DFT results

| Formula | Space group | Method | Bulk modulus K [GPa] |
|---|---|---|---|
| Ge1 Pt1 Si2 Zr2 | Pmn21 | PET-OMat-S (machine-learned potential) | 145 |